Simulation summary

At the r2SCAN level, the (11-20) ordered Rb0.5K0.5CdAs surface (P-3m1) (d_slab = 4.5 Å) shows an electron affinity of 1.3 eV.
At the PBEsol level, the (100) CdBa2P2 surface (Cmc21) (d_slab = 8.9 Å) shows an electron affinity of 2.7 eV.
According to r²SCAN+D3(BJ)-ATM+SOC, the (001) GaLa2N3 surface (C2/c) (d_slab = 5.9 Å) has an electron affinity of 2.1 eV.
At the HISS level, the (010) GaAuS2 surface (Cc) (d_slab = 12.6 Å) shows an electron affinity of 3.8 eV.
At the PBEsol level, the (11-20) Ag2CaS2 surface (P-3m1) (d_slab = 6.2 Å) shows an electron affinity of 3.6 eV.
According to HISS, the (001) surface of clinopyroxene CaZnGe2O6 (C2/c) (7.9 Å film) has an electron affinity of 2.8 eV.
At the HSE06+D3 level, a two-dimensional (2D) nanosheet of Al2Si2P3Br3 (P31m) (2-layer slab) (remark: doubtful) shows an electron affinity of 3.6 eV.
According to HSE06, the (001) MoNaF6 surface (Fm-3m) (d_slab = 8.4 Å) has an electron affinity of 5.1 eV.
According to HSE06+D3, a two-dimensional (2D) nanosheet of ZrHf2S4Se2 (C2) (2-layer slab) has an electron affinity of 5.0 eV.
According to r2SCAN, the (110) surface of Na2LiCoH6 (Fm-3m) (4.9 Å film) has an electron affinity of 1.8 eV.
According to AM05, the (001) magnesium sesquicarbide surface (Pnnm) (d_slab = 5.6 Å) has an electron affinity of 2.2 eV.
According to TASK, a two-dimensional (2D) nanosheet of ordered GeSe0.5Te0.5 (Pmc21) (3-layer slab) (remark: doubtful: the cells may differ in a second way, such as a distortion that only some of them made, so their differences needn't come from the stated change) has an electron affinity of 3.4 eV.
At the HISS level, the (010) surface of YSeO3F (P21/m) (7.0 Å film) shows an electron affinity of 1.5 eV.
According to HSEsol, a two-dimensional (2D) nanosheet of PbCa2Br6 has an electron affinity of 3.3 eV.
At the r2SCAN level, a Se_S center in a sheet of NbS2H (substitution level 1/18) (remark: doubtful) shows an electron affinity of 4.4 eV.
According to r2SCAN, the (0001) ScNa3Br6 surface (P-31c) (d_slab = 6.5 Å) has an electron affinity of 2.8 eV.
According to HSE06, the (110) HgAg2GeS2Te2 surface (Fmm2) (d_slab = 15.0 Å) has an electron affinity of 4.2 eV.
At the HSE06 level, the (001) surface of LiO (Pnma) (9.2 Å film) shows an electron affinity of 1.0 eV.
According to HISS+SOC, the (10-10) ThCs2I6 surface (P-3m1) (d_slab = 21.7 Å) has an electron affinity of 2.2 eV.
At the HSE06 level, the (10-10) Zn2Cd3MgS6 surface (P31m) (d_slab = 12.0 Å) shows an electron affinity of 3.7 eV.
According to r²SCAN+D3(BJ)-ATM, the (11-20) KClF2 surface (R-3m) (d_slab = 13.0 Å) has an electron affinity of 3.1 eV.
According to HSE12, the (001) surface of tetragonal YNbO4 (I41/a) (13.6 Å film) has an electron affinity of 2.8 eV.
At the r2SCAN level, the (110) Sn2OFBr surface (Cmme) (d_slab = 5.1 Å) shows an electron affinity of 2.5 eV.
According to HSE06, the (11-20) SnAlBaH surface (P3m1) (d_slab = 6.9 Å) has an electron affinity of 3.6 eV.
According to PBEsol, the (010) Hg2MgTe3 surface (Imm2) (d_slab = 6.9 Å) has an electron affinity of 4.1 eV.
At the r²SCAN+D3(BJ)-ATM level, the (001) surface of Cs4RuO4 (I4/m) (11.8 Å film) (remark: not the ground state) shows an electron affinity of 1.5 eV.
According to HSE12s, a two-dimensional (2D) nanosheet of Cu2TeCl6 has an electron affinity of 4.3 eV.
At the LDA level, the (110) Al2SiTe surface (I-42d) (d_slab = 10.5 Å) shows an electron affinity of 4.6 eV.
According to r²SCAN+rVV10, a two-dimensional (2D) nanosheet of palladium chloride has an electron affinity of 5.5 eV.
According to PBEsol, the (001) surface of BaHfSe3 (Cmcm) (7.8 Å film) has an electron affinity of 3.4 eV.
According to HSE06, the (100) B2NP surface (Pmn21) (d_slab = 7.2 Å) has an electron affinity of 3.7 eV.
According to HSE06, the (010) RbFr4Br5 surface (Immm) (d_slab = 7.3 Å) has an electron affinity of 1.3 eV.